DFT results

SnSi3O8 (Immm), neutral O vacancy (site 2 of 3), 36-atom cell / DFT (r2SCAN) / mean radial shift ⟨Δr⟩ of the defect's first neighbours (negative if inward): -0.177 angstrom / largest displacement of a host atom: 0.810 angstrom
orthorhombic ordered W0.75Mo0.25S2 (Pmm2, orthorhombic), neutral S vacancy defect (VS) (site 3 of 4), 24-atom supercell / PBE+D3(BJ) / mean radial shift ⟨Δr⟩ of the defect's first neighbours (negative if inward): -0.037 angstrom / largest displacement of a host atom: 0.047 angstrom
tetragonal InP (indium phosphide) (I-4m2, tetragonal), neutral P vacancy defect (VP), (001)-oriented, in-plane biaxial strain of +2%, supercell size 32 atoms / DFT (PBEsol) / mean radial shift ⟨Δr⟩ of the defect's first neighbours (negative if inward): -0.233 angstrom / largest displacement of a host atom: 0.259 angstrom
trigonal TiCoNiSi6 (titanium cobalt nickel silicide) (P3m1, trigonal), neutral Ti vacancy defect (VTi), 36-atom supercell / DFT (PBE) / mean radial shift ⟨Δr⟩ of the defect's first neighbours (negative if inward): -0.055 angstrom / largest displacement of a host atom: 0.070 angstrom
Cd3Hg3S2Se4 (P3m1), neutral Hg vacancy (site 1 of 3), 36-atom cell / DFT (r2SCAN) / mean radial shift ⟨Δr⟩ of the defect's first neighbours (negative if inward): -0.055 angstrom / largest displacement of a host atom: 0.239 angstrom
monoclinic Pd2Al3 intermetallic (C2/m, monoclinic), neutral Pd vacancy defect (VPd), (11-20)-oriented, in-plane biaxial strain of -1.5%, supercell size 30 atoms / DFT (PBEsol) / mean radial shift ⟨Δr⟩ of the defect's first neighbours (negative if inward): -0.040 angstrom / largest displacement of a host atom: 0.132 angstrom
Pb2TeS (P4/mmm), neutral S vacancy, 32-atom cell / DFT (PBEsol) / mean radial shift ⟨Δr⟩ of the defect's first neighbours (negative if inward): 0.185 angstrom / largest displacement of a host atom: 0.195 angstrom
rhombohedral ordered Al0.25In0.75Sb0.25As0.75 (R3m, rhombohedral), neutral As-on-In antisite (AsIn), 32-atom supercell / DFT (PBEsol) / mean radial shift ⟨Δr⟩ of the defect's first neighbours (negative if inward): -0.034 angstrom / largest displacement of a host atom: 0.188 angstrom